DFT-r2SCAN predicts that Zn8As5P [F-43m] has a mean Bader charge on zinc atoms of 0.61 e, a mean Bader charge on arsenic atoms of -0.80 e and a mean Bader charge on phosphorus atoms of -0.83 e.

DFT-r2SCAN gives orthorhombic rhodium palladium germanide RhPdGe2 [Pmc2_1] a mean Bader charge on rhodium atoms of -0.43 e, a mean Bader charge on palladium atoms of -0.37 e and a mean Bader charge on germanium atoms of 0.40 e.

DFT-r2SCAN predicts that monoclinic palladium germanide Pd19Ge12 [C2] has a mean Bader charge on palladium atoms of -0.27 e and a mean Bader charge on germanium atoms of 0.44 e.

r²SCAN+rVV10 predicts that monoclinic lead scandium indium bromide Pb2ScInBr8 [P2/m] has a mean Bader charge on lead atoms of 1.22 e, a mean Bader charge on scandium atoms of 1.92 e, a mean Bader charge on indium atoms of 0.77 e and a mean Bader charge on bromine atoms of -0.64 e.